Simulation summary

supported Ag_4 cluster on a single layer of WS2, lowest heaped or upright form by r²SCAN+rVV10 → shortest Ag-Ag distance within the cluster 2.61 Å, shortest distance to a surface S atom 2.50 Å, net Bader charge on the cluster 0.36 e, net Hirshfeld spin moment on the cluster 0.0 μB, adhesion energy against the free cluster frozen in this shape (positive if bound) 1.77 eV
methylated amorphous SiO2 with 2.8 Si-CH3/nm² and 1.4 OH/nm² (model of SiOCH), reaction [C2H3O2]* + MoCl5 → Cl* + [C2H3O2]MoCl4 at a full inhibitor layer of acetic acid (bound by AcOH + OH* → C2H3O2* + H2O; 0.7 per nm²), 1.45 nm² cell, gas at 10 Pa by transition-state theory on optB88-vdW//r²SCAN+rVV10 (remark: not checked against measurements; from a constrained structure, not a true saddle; one patch of a glass that a learned potential made; the slab may have a lower form; with estimated vibrations) → Arrhenius activation energy of the reaction from the adsorbed state (400 °C) 1.10 eV, log10 of the rate constant of the reaction from the adsorbed state in s⁻¹ (400 °C) 3.6, log10 of the reverse rate constant in s⁻¹ (400 °C) 6.0, log10 of the reaction probability per collision (400 °C) -9.2
β-gallium(III) oxide (C2/m), substitutional platinum on the gallium site (Pt_{Ga}), on the Ga site with 6 O neighbours at a mean 2.00 Å, net spin 1 μB at charge 0 and 0 μB at charge -1 by r2SCAN meta-GGA (remark: one charge would lose its carrier to a band; such barriers missed their lab check, and real ones can be far lower) → classical capture barrier from the configuration-coordinate curves (electron capture at charge 0) 0.53 eV
amorphous SiBCN with 8 at.% H (Si28B24N54C8H10 model), reaction B-C + H2O → B-OH + H-C of one molecule with one B-C bond, at one 1.55 Å bond picked as typical, with the attacked B bonded to 2 N and 1 C, and the leaving C to 2 B and 2 Si at angles of 99°, 111° and 118° to the bond by r²SCAN on r²SCAN+rVV10 geometries (remark: the same calculation in r2SCAN+rVV10 missed its lab check on reaction energies; the glass is a bond-switching model; this glass's gap and easiest reactions may be those of defects) → reaction energy (from the free gas and the empty glass, negative if favourable) 0.01 eV
SrAu2Ga2 (P4/nmm), r2SCAN structure by r²SCAN with spin–orbit coupling → product ρλ of resistivity and mean free path (constant mean free path, along a) 11.2 ×10⁻¹⁶ Ω m², product ρλ of resistivity and mean free path (constant mean free path, along c) 38.8 ×10⁻¹⁶ Ω m², product ρλ of resistivity and mean free path (constant mean free path, from the conductivity's mean over directions) 14.7 ×10⁻¹⁶ Ω m²
adsorbate-free Mo(110), C atom (in C2H5; bonded to 2 H and C, and to 3 Mo of the surface; one of 2 alike) of the adsorbed product of the step ZnEt* → Zn* + Et* (earlier: ZnEt2 dissociates at its bond to Et), coverage 0.89 per nm² by PBEsol ΔSCF on r²SCAN+rVV10 geometries (remark: its lab check passed, but had no case like this; the product may have lower forms) → core-level C 1s binding energy (from the Fermi level, calibrated to one measured line) 284.74 eV
4H-silicon carbide (P63mc), nitrogen interstitial (N_{i}), 4H polytype, charge 0, spin 1/2, about Cs symmetry, nucleus: Si with 4 C at 1.79 to 1.88 Å, 1.79 Å from the atom with the most spin, mean of 2 alike by HSE06 hybrid DFT (remark: the isotropic part lacks core polarization) → isotropic ²⁹Si hyperfine coupling a 35.3 MHz, axial ²⁹Si hyperfine coupling b (A∥ = a + 2b) 0.96 MHz
CHF3 on amorphous InGaZnO4 with 6.9 OH/nm², coverage 0.86 per nm², intact by r²SCAN+rVV10 (remark: one small patch, and a learned potential made the glass; the surface is metastable, as it has a lower form) → shortest hydrogen bond (O-H···F, from the surface's H to the acceptor) 2.02 Å, largest change in C-F bond length on adsorption 0.019 Å, largest change in C-H bond length on adsorption -0.005 Å
aminated monoclinic HfO2(001) surface carrying 3.8 μ-NH2 and 3.8 μ-OH groups per nm², etch step *Hf + *NH2 + HF(g) + NH3(g) → *Hf-F + NH3(g) + NH3(g) (HF turning NH2 into NH3, with NH3 as the proton's relay), 1.06 nm² cell by RPBE//r²SCAN+rVV10 (remark: not checked against measurements; a better way to the gas may need less; a lower path may exist; the surface is metastable, as it has a lower form) → overall barrier (largest rise from any state to a later one, desorption included) 0.44 eV
titanium- and carbon-doped cubic rocksalt AlN (4.17% of cation sites and 4.17% of anion sites, respectively), stress-free, one quasi-random Al46Ti2C2N46 cell by r²SCAN+rVV10 → mean Bader charge of Al 2.54 e, mean Bader charge of Ti 2.02 e, mean Bader charge of N -2.51 e, mean Bader charge of C -2.74 e
the reaction Ru(Cp)* + O* → Ru(cyclo[CCHCHCHCH])* + OH* on Ru(0001) by rev-vdW-DF2 → C-H distance in the transition state (breaking bond) 1.51 Å, H-O distance in the transition state (forming bond) 1.18 Å, magnitude of the transition state's imaginary frequency (rigid slab) 1276 cm-1, net Bader charge on the adsorbate in the transition state -0.73 e, zero-point correction to the forward barrier -0.18 eV
elementary step AlH(CH3)2F* + RuF4* → Ru(CH3)F4* + AlH(CH3)F* on Al-terminated RuAl(100) by rev-vdW-DF2 (remark: this method missed its lab check; the barrier may be too low, as DFT didn't follow the whole path) → activation barrier from the separately adsorbed reactants 1.46 eV
an interstitial O2 molecule in amorphous In-Zn oxide (In:Zn = 1:3), mean over sites beside voids by r2SCAN meta-GGA (remark: a learned potential made the glass; not checked against measurements, and a related check on crystals missed) → effective correlation energy U 0.35 eV
InP (space group F-43m) doped with 3.1×10²⁰ cm⁻³ Si occupying 1.56% of the In sublattice, periodic array of neutral dopants, at the undoped r2SCAN+rVV10 lattice, no spin-orbit coupling by r2SCAN meta-GGA (remark: the same calculation in HSE06 missed its lab check; the sampled k-points may miss some valleys) → rise of the absorption edge (undoped host with as many electrons in jellium) 0.887 eV, optical effective mass (undoped host with as many electrons in jellium) 0.258 m_e, unscreened plasma energy (undoped host with as many electrons in jellium) 1.28 eV
indium gallium oxide (amorphous, 3 In per 1 Ga), O atom (neighbours Ga at 1.83 Å (which has 4 O), Ga at 1.87 Å (4 O), In at 2.27 Å (6 O); 2.13 Å from the defect) at an O vacancy (charge +2; the missing O was bonded to 1 In and 2 Ga; nearest metals Ga at 2.0 Å, Ga at 2.1 Å, In at 2.2 Å, Ga at 3.2 Å and In at 3.2 Å) by LAK on r²SCAN geometries (remark: such values missed their lab check; a learned potential made the glass) → quadrupole coupling C_Q of ¹⁷O 4.91 MHz, field-gradient asymmetry η 0.43
aqueous [HfF2(OH)3(H2O)]⁻, octahedral, singlet by ωB97M-V/SMD//B3LYP-D4 with no outer waters → intrinsic atomic orbital charge on Hf 1.73 e, mean intrinsic atomic orbital charge per F ligand -0.64 e, intrinsic atomic orbital charge on the water ligand 0.16 e, mean intrinsic atomic orbital charge per hydroxide ligand -0.54 e, intrinsic atomic orbital charge on the most positive H 0.432 e
Fe-substituted m-phase HfO2 (P21/c) with a Fe cation fraction of 18.8% and a compensating O-vacancy fraction of 4.69%, stress-free, one quasi-random Hf26Fe6O61 cell by HSE06 hybrid DFT (remark: an electronic state is unsure) → mean static permittivity (at fixed strain) 17.3, lowest principal static permittivity (at fixed strain) 15.3, middle principal static permittivity (at fixed strain) 18.1, highest principal static permittivity (at fixed strain) 18.4
Co(CO)(NO)(OH2)⁻(g, loosely bound complex) → Co(CO)(OH2)⁻(g) + NO(g) by ωB97M-V//ωB97X-D3(BJ) (remark: not checked against measurements; spin-contaminated; a ground state's spin is unsure) → dissociation energy at 0 K 2.50 eV
wurtzite Al0.75Sc0.25N with Mg on 8.33% of the cation sites and Zr on 8.33% of the cation sites, stress-free, one quasi-random Al28Sc12Zr4Mg4N48 cell, single domain by r²SCAN+rVV10 (remark: not checked against measurements) → elastic constant C11 293 GPa, elastic constant C12 147 GPa, elastic constant C13 133 GPa, elastic constant C33 189 GPa, elastic constant C44 99 GPa
Si3N4 (amorphous, 4.3 NH2 + 4.3 NH per nm²), F atom (in C5HF6O2, which has no bond to the surface; bonded to C; one of 6 alike) of reacted hexafluoroacetylacetone (enol) (split into C5HF6O2 (with no bond to the surface) and H (on N)), coverage 0.86 per nm² by HSE06 ΔSCF on r²SCAN+rVV10 geometries (remark: its lab check passed, but had no case like this; one small patch, and a learned potential made the glass; the surface is metastable, as it has a lower form; other products may be lower) → core-level F 1s binding energy (from the vacuum level of the adsorbate-free surface, calibrated to one measured line) 692.17 eV
gaseous Ti(MeCp)F3⁻, doublet, anion of: trifluoro(methylcyclopentadienyl)titanium by ωB97X-D3(BJ) → shortest Ti-C distance (center to ligand) 2.377 Å, longest Ti-C distance (center to ligand) 2.534 Å, shortest Ti-F distance (center to ligand) 1.864 Å, longest Ti-F distance (center to ligand) 1.895 Å, smallest F-Ti-F angle 97 degrees, largest F-Ti-F angle 116 degrees
elementary step MoCl5* + SiH3* → MoCl4* + SiH3Cl* on Si-terminated Mo3Si(110) by harmonic transition-state theory on r²SCAN+rVV10//rev-vdW-DF2 (remark: the same calculation in rev-vdW-DF2 missed its lab check on barriers; close to its periodic image, so may depend on the cell's size) → log10 of the forward rate constant in s⁻¹ (200 °C, per site at unit coverages) -0.9, log10 of the forward rate constant in s⁻¹ (300 °C, per site at unit coverages) 1.5, log10 of the forward rate constant in s⁻¹ (400 °C, per site at unit coverages) 3.1, log10 of the backward rate constant in s⁻¹ (300 °C, per site at unit coverages) -1.0
an O vacancy with added 2 F near the interface of amorphous Al2O3 on amorphous In3GaZn2O8, 0.4 Å into the amorphous Al2O3 from interface 2 by HISS (remark: one site in one model; shallow levels aren't counted; includes a wider rearrangement of the stack) → stable charge across the gap of amorphous In3GaZn2O8 0.00 e
homogeneous gas reaction in which Rh(CH2CHCH2)(CO)2 oxidatively adds SiH2Cl2 to afford Rh(CH2CHCH2)(SiH2Cl)Cl(CO)2 by ωB97M-V//ωB97X-D3(BJ) → Eckart tunneling factor at the highest transition state (100 °C) 1, Eckart tunneling factor at the highest transition state (200 °C) 1, Eckart tunneling factor at the highest transition state (300 °C) 1, Eckart tunneling factor at the highest transition state (400 °C) 1
the product complex of the gas-phase ligand exchange PtCl2(CO)2 + AlH3 → PtHCl(CO)2 + AlH2Cl, singlet by ωB97X-D3(BJ) → entropy at 298 K and 1 bar relative to the separated reactants -127.1 J/(mol K), Pt-Al distance (additional bond between the two reactants) 2.69 Å, Pt-Al Mayer bond order (additional bond between the two reactants) 0.36, total Hirshfeld charge on the first reactant's atoms 0.04 e
c-silicon, antimony-carbon pair (Sb_{Si}–C_{i}), charge 0, spin 1/2, about Cs symmetry, nucleus: Si with 4 Si at 2.34 to 2.36 Å, 5.69 Å from the atom with the most spin, mean of 2 alike by HSE06 hybrid DFT (remark: the isotropic part lacks core polarization) → isotropic ²⁹Si hyperfine coupling a -13.5 MHz, axial ²⁹Si hyperfine coupling b (A∥ = a + 2b) -1.02 MHz
amorphous In-Ga-Zn oxide (In:Ga:Zn = 1:3:6), Ga atom (bonded to 5 O; 3.63 Å from the defect) at interstitial H (charge -1; as a hydroxyl; nearest metals Zn at 2.3 Å, Zn at 2.4 Å, Ga at 2.4 Å, Zn at 2.7 Å and Zn at 2.9 Å) by r2SCAN meta-GGA (remark: such values missed their lab check; a learned potential made the glass; metals trap two of the electrons, and in HSE06 such forms are almost never as stable as charge +1) → quadrupole coupling C_Q of ⁷¹Ga -18.6 MHz, field-gradient asymmetry η 0.83
Sn_Ni in NiSi(010) (Ni/Si-terminated, site depth 0.1 Å), axes b < a < c, Sn relaxes off the site by rev-vdW-DF2 (remark: metastable, as a structure with a displaced host atom lies lower) → height of Sn above the clean surface's top atoms 1.07 Å, displacement of Sn from the lattice site 1.29 Å, distance from Sn to the nearest Ni 2.63 Å, distance from Sn to the nearest Si 2.84 Å, Bader charge of Sn 0.36 e, largest displacement of a host atom 1.00 Å
NH2-covered Rh(111), 1.01 nm² cell by rev-vdW-DF2 → work function (7.9 per nm²) 2.86 eV, mean Bader charge per adsorbate (7.9 per nm²) -0.32 e, work function (11.9 per nm²) 3.34 eV, mean Bader charge per adsorbate (11.9 per nm²) -0.30 e
Bi single atom + V_S(top) in free-standing 1T-TiS2 monolayer by rev-vdW-DF2 on r²SCAN+rVV10 geometries (remark: not checked against measurements) → barrier to pass through the sheet from where it lands (from above) 3.08 eV, barrier to pass through the sheet from where it lands (from below) 2.18 eV
clean tungsten (110) surface, reaction HfCl4 → HfCl3* + Cl* at a full inhibitor layer of benzenethiol (bound by PhSH → C6H5* + S* + ½ H2; 2.0 per nm²), less one molecule per cell,, 1.48 nm² cell by rev-vdW-DF2//r²SCAN+rVV10 (remark: not checked against measurements) → transition-state energy (relative to the separated reactants) -2.17 eV, activation barrier (from the adsorbed state) 0.20 eV, shift of the transition-state energy by the inhibitor (inhibited less uninhibited surface, each at its best site) 0.45 eV, reaction energy (from the separated reactants to the adsorbed products) -2.68 eV
bare Co(0001), reaction CoCp2 → C10H9Co* + H* (by C-H scission; CoCp2 = bis(cyclopentadienyl)cobalt) at a full inhibitor layer of aniline (bound by aniline → C6H6N* + ½ H2; 2.0 per nm²), less one molecule per cell,, 1.47 nm² cell by rev-vdW-DF2//r²SCAN+rVV10 (remark: not checked against measurements; an unconfirmed saddle) → transition-state energy (relative to the separated reactants) -0.80 eV, activation barrier (from the adsorbed state) 0.23 eV, shift of the transition-state energy by the inhibitor (inhibited less uninhibited surface, each at its best site) 0.25 eV